compound	space group	system	method	remark	result	lab value
Nb2AlC MAX phase	P63/mmc	-	GGA-PBE	-	formation energy -0.6 eV per atom	-
AlScYN₃	P3m1, no. 156	-	GGA-PBEsol	doubtful: the gap is so narrow that the bands may be inverted	mean electron effective mass 0.27 electron masses	-
rock-salt KBr	Fm-3m, no. 225	-	PET-OMAD-S (machine-learned potential)	-	shear modulus (Hill average) 7.85 GPa; Young's modulus (Hill average) 20.02 GPa; elastic constant C11 34.96 GPa; elastic constant C12 4.85 GPa; elastic constant C44 4.91 GPa; Poisson's ratio (Hill average) 0.276	shear modulus = 7.9 GPa (rock salt, single crystal, 300 K, Hill average of single-crystal constants, ultrasonic pulse), Young's modulus = 27 GPa, C11 = 34.5 GPa (293 K), C12 = 5.6 GPa (rocksalt), C44 = 5.05 GPa (adiabatic), Poisson's ratio = 0.3 (rocksalt)
Heusler InAu₂Sc	-	-	LDA	-	formation energy -0.7 eV per atom	-
B2 AuY	Pm-3m, no. 221	-	AM05	-	density of states within about 0.2 eV of the Fermi level 0.599 states/eV per atom; mean Fermi velocity 6.165 10⁵ m/s; Drude plasma energy (mean over directions) 5.436 eV; resistivity times mean free path, ρλ (mean over directions) 11.67 10⁻¹⁶ Ω m²	-
L12 Ni3Sn	Pm-3m	-	WC	-	density of states within about 0.2 eV of the Fermi level 0.690 states/eV per atom; mean Fermi velocity 1.487 10⁵ m/s	-
CuW	P4/nmm, no. 129	-	LAK	doubtful: it includes the strain energy of another functional's geometry	formation energy 0.4 eV per atom	-
K2NiF4-type SnBa₂O₄	-	at p = 4.5 GPa	PBE0@PBE	-	calculated band gap 5.4 eV	-
zinc-blende ZnS	F-43m, no. 216	under uniaxial strain of +0.5% in the [111] direction	PET-MAD-S 1.6 (machine-learned potential)	-	mean lattice thermal conductivity at 300 K 42.23 W/(m K); lattice thermal conductivity across the c axis at 300 K 43.62 W/(m K); lattice thermal conductivity along the c axis at 300 K 39.46 W/(m K); mean lattice thermal conductivity at 300 K with a single isotope of each element 47.99 W/(m K)	unstrained ZnS (F-43m): thermal conductivity = 27 W/(m K) (m-ZnS grade); unstrained ZnS (cubic, F-43m): thermal conductivity = 0.27 W/(cm K) (300 K); unstrained ZnS (zincblende, F-43m): thermal conductivity = 26.4 W/(m K) (273 K, natural mineral)
SiSe₂	P4₁2₁2, no. 92	-	GGA-PBEsol	-	hole mass (harmonic mean over directions) 0.495 m_e; shear modulus (Hill average) 16.50 GPa; Young's modulus (Hill average) 39.62 GPa; elastic constant C11 55.34 GPa; elastic constant C12 1.44 GPa	-
Mg₃NF₃	Pm-3m, no. 221	+1.2% (111) biaxial strain	GW (G0W0@PBE)	-	calculated band gap 6.2 eV	-
KTaS3	Pm-3m	-	GGA-PBEsol	-	volume 22 Å³ per atom	-